At the PBE+D3(BJ) level, an atomically thin sheet of 3R-MoSSe (3 layers) (remark: doubtful) shows a valence band maximum below the vacuum level of 3.71 eV.

According to DFT-PBEsol, the (11-20) surface of InGa2Al2As5 in R3m (8.1 Å film) has a valence band maximum below the vacuum level of 5.14 eV.

According to DFT-PBEsol, the (100) surface of HfZrSe4 in I-4m2 (7.9 Å film) has a valence band maximum below the vacuum level of 5.44 eV.

At the HSE06@PBE level, the (11-20) surface of AlBNP in P3m1, trigonal (9.5 Å film) shows a valence band maximum below the vacuum level of 5.48 eV.

At the DFT-PBE level, the (100) surface of LaAlO3 in I4/mcm, tetragonal (5.4 Å film) shows a valence band maximum below the vacuum level of 5.65 eV.

At the DFT (LDA) level, the (101) surface of β-Cu2HgI4 in I-42m, tetragonal (5.6 Å film) shows a valence band maximum below the vacuum level of 5.54 eV.

At the PBE+D4 level, the (100) surface of ordered Ga0.8Al0.2P in Imm2, orthorhombic (3.9 Å film) shows a valence band maximum below the vacuum level of 5.87 eV.

According to DFT-PBEsol, the (100) surface of HfO2 in Pca2_1, orthorhombic (5.2 Å film) has a valence band maximum below the vacuum level of 7.42 eV.

According to r2SCAN+D3(BJ), a film with its surfaces parallel to the (110) planes of CdSe (about 9 Å thick, with Te for the outermost Se) has a valence band maximum below the vacuum level of 5.44 eV.

At the HSE06@PBE level, an atomically thin sheet of InBr in Cmcm, orthorhombic (1 layer) shows a valence band maximum below the vacuum level of 5.50 eV.

According to DFT-PBE, the (110) surface of ordered Si1.5Ge0.5C in C222_1, orthorhombic (9.1 Å film) has a valence band maximum below the vacuum level of 4.72 eV.

According to DFT-HSE06, the (100) surface of ZrO2 in P4_2/nmc, tetragonal (7.2 Å film) has a valence band maximum below the vacuum level of 6.90 eV.